Computed values

With r2SCAN meta-GGA, we obtain for La substituting for Sr in BaSrSnO4 (Cmcm) (1 in 6) a substitution energy of 0.31 eV. Calculations on a Mo-for-Sn substitution in δ-AuSn (sublattice concentration 1/16) with r2SCAN meta-GGA (remark: doubtful) yield a substitution energy of 2.69 eV. With r2SCAN meta-GGA, we obtain for a Ga-for-Mn substitution in full-Heusler MnCo2Al (sublattice concentration 1/8) a substitution energy of 0.22 eV. With DFT (PBEsol), we obtain for a Zn-for-In substitution (11-fold site) in Cu2In3 (P-3m1, no. 164) (sublattice concentration 1/18) a substitution energy of -0.10 eV. Calculations on a Nb-for-Sc substitution in ScZrRuIr (F-43m, no. 216) (sublattice concentration 1/8) with r2SCAN meta-GGA yield a substitution energy of 1.76 eV. With optB88-vdW, we obtain for a Pb-for-Sn substitution in Au2Cu2Sn (P4/mbm, no. 127) (sublattice concentration 1/6) (remark: doubtful: it includes the strain energy of another functional's geometry) a substitution energy of 0.17 eV. With r2SCAN+SOC, we obtain for a Mg-for-In substitution in InAl4P5 (Cm, no. 8) (sublattice concentration 1/5) (remark: doubtful: it includes the strain energy of another functional's geometry) a substitution energy of 0.49 eV. With WC, we obtain for an Ag-for-Mo substitution (site 1 of 2) in δ-MoN (P63mc, no. 186) (sublattice concentration 1/16) (remark: doubtful: it includes the strain energy of another functional's geometry) a substitution energy of 4.46 eV. With DFT (PBEsol), we obtain for a N-for-O substitution (site 3 of 4) in Bi2GeO5 (Cm, no. 8) (sublattice concentration 1/20) a substitution energy of 4.75 eV. Calculations on Nb substituting for Sc in wolframite-type ScTaO4 (P2/c) (1 in 4) with DFT (PBEsol) yield a substitution energy of 4.45 eV. Calculations on Ru substituting for Rh in RhIrAl4 (P4/mmm) (1 in 4) with r2SCAN meta-GGA yield a substitution energy of 0.43 eV. Calculations on Ir substituting for Al (site 3 of 3) in WAl5 (P6322) (1 in 30) with TM (remark: doubtful: it includes the strain energy of another functional's geometry) yield a substitution energy of -0.61 eV. With DFT-LDA, we obtain for Hg substituting for Ga (site 4 of 5) in InGa5As3Sb3 (P1) (1 in 20) (remark: doubtful) a substitution energy of 0.93 eV. With PET-OMAD-S (machine-learned potential), we obtain for a S-for-Te substitution (next to 1 Bi and 5 Sn) in Sn4BiTe5 (I4/m, no. 87) (sublattice concentration 1/15) a substitution energy of -0.07 eV. Calculations on Al substituting for Pt (site 2 of 2) in FePt3 (P4/mmm) (1 in 24) with r2SCAN meta-GGA yield a substitution energy of -1.80 eV. With MACE-MPA-0 (machine-learned potential), we obtain for a Si-for-Al substitution (site 1 of 3) in GaAl3N2As2 (Pm, no. 6) (sublattice concentration 1/12) (remark: doubtful: it relaxed to a cell whose proportions differ from the given one's by over 8%) a substitution energy of 1.18 eV.